amorphous MoO$_{3}$, OH coverage 4.1 nm⁻² (native MoOx model), reaction [C4H9S]* + MoO2Cl2 → Cl* + [C4H9S]MoO2Cl at a full inhibitor layer of butanethiol (bound by BuSH + OH* → C4H9S* + H2O; 4.1 per nm²), less one molecule per cell,, 1.46 nm² cell, gas at 10 Pa
functional: transition-state theory on r²SCAN+rVV10
remark: not checked against measurements; from a constrained structure, not a true saddle; in the adsorbed product the ligand only bridges to the surface; its electronic state is in doubt; one patch of a glass that a learned potential made; with estimated vibrations
log10 of the net rate per site in s⁻¹ at 250 °C, for this reaction in the absence of competing ones: -2.6
log10 of the net rate per site in s⁻¹ at 400 °C, for this reaction in the absence of competing ones: -2.0
log10 of the net rate per site in s⁻¹ at 550 °C, for this reaction in the absence of competing ones: -1.6

2H-MoTe2 (space group P63/mmc), Sb on Mo's site
functional: HSE06
remark: this method missed its lab check on levels
zero-phonon line for electron capture in charge state 0: 0.69 eV

dissociation of SnCl$_{3}$(OAc) into SnCl$_{2}$(OAc) and Cl in the gas phase
functional: PBE0-D3(BJ)//ωB97X-D3(BJ)
remark: not checked against measurements
bond strength (BDE, 0 K): 3.44 eV

CH$_{2}$NH$_{2}$* dissociation into CH$_{2}$* and NH$_{2}$* on the Co/Si-terminated CoSi(100) surface
functional: harmonic transition-state theory on RPBE//rev-vdW-DF2
log10 k$_{f}$(200 °C) in s⁻¹: 4.1
log10 k$_{f}$(300 °C) in s⁻¹: 5.9
log10 k$_{f}$(400 °C) in s⁻¹: 7.1
log10 of the site-normalized backward rate constant in s⁻¹ at unit coverages, 300 °C: 2.0

non-crystalline SiO$_{2}$ with 4.1 surface OH groups per square nanometer, reaction O-H* + Hf(OiPr)4 → O-Hf(OiPr)3* + iPrOH (Hf(OiPr)4 = tetraisopropoxohafnium) at a full inhibitor layer of (dimethylamino)trimethylsilane (bound by SiMe3(NMe2) + H* → SiC3H9* + C2H7N; 2.8 per nm²), less one molecule per cell,, 1.45 nm² cell, gas at 10 Pa
functional: transition-state theory on ωB97M-V//r²SCAN+rVV10
remark: not checked against measurements; one patch of a glass that a learned potential made; the slab has a lower form; with estimated vibrations
−k$_{B}$ d ln k$_{des}$/d(1/T) of the gaseous product at 250 °C: 1.02 eV
log10 of the desorption rate constant of the gaseous product in s⁻¹ at 250 °C: 7.8

gas-phase reaction In(iPr-amd) + H2O → In(OH) + HiPr-amd, iPr-amd: N,N'-diisopropylacetamidinato
functional: ωB97M(2)//PBE0-D3(BJ)
remark: not checked against measurements
ΔH$_{rxn}$ at 298 K: 19.1 kJ mol⁻¹

the gas-phase oxidative addition RhCp + HCl → RhHCpCl
functional: PBE0-D3(BJ) on a saddle from the learned potential OrbMol-v2
remark: not checked against measurements; DFT didn't confirm this saddle
transition-state electronic energy relative to the separated reactants (triplet path, step 2 of 2): -72.3 kJ/mol

gaseous PbF2, name: lead difluoride
functional: ωB97M-V without VV10//ωB97X-D3(BJ)
permanent dipole moment (PDM): 5.05 D

indium gallium zinc oxide (space group P2/m, no. 10), $\mathrm{Vac_{Zn}}$–$\mathrm{Mg_{Zn}}$, Ga and Zn ordered in rows, charge -1, spin 1/2, about C1 symmetry, nucleus: Ga with 4 O at 1.82 to 1.89 Å, 2.39 Å from the atom with the most spin
functional: HSE06
remark: this charge is never the stable one; the isotropic part lacks core polarization
⁶⁹Ga isotropic hyperfine coupling: -56.8 MHz
Ga-69 dipolar hyperfine constant A$_{dip}$ (A∥ = A$_{iso}$ + 2A_dip): 1.10 MHz

hexagonal gallium mononitride, $\mathrm{Mg_{Ga}}$ center, in its lowest form at each charge
functional: r2SCAN
remark: unreliable, as a carrier is only weakly bound; not checked against measurements
P$_{min}$ (q = 0), lowest principal value of the elastic dipole tensor P$_{ij}$ (P > 0 for expansion): 2.7 eV
median of the three elastic dipole tensor eigenvalues for the defect with charge 0 (positive when the crystal tends to expand): 2.7 eV
elastic dipole tensor, max. principal value (q = 0, > 0 for expansion): 4.5 eV

an adlayer of acac on Mo(321), 1.67 nm² cell, acac: acetylacetonate
functional: RPBE//rev-vdW-DF2
remark: not checked against measurements; a forced packing, past saturation
adlayer energy of formation normalized per adsorbate, 4.2 adsorbates per nm², reference gases CH$_{4}$, H$_{2}$O and H$_{2}$: 5.96 eV
adlayer energy of formation normalized per adsorbate, 4.8 adsorbates per nm², reference gases CH$_{4}$, H$_{2}$O and H$_{2}$: 6.48 eV
adlayer energy of formation normalized per adsorbate, 5.4 adsorbates per nm², reference gases CH$_{4}$, H$_{2}$O and H$_{2}$: 7.16 eV

the gas-phase dissociation ReO3(OMe)⁺ → ReO3 + OCH3⁺ (rearranged)
functional: ωB97M-V//ωB97X-D3(BJ)
remark: not checked against measurements
0 K dissociation energy: 0.05 eV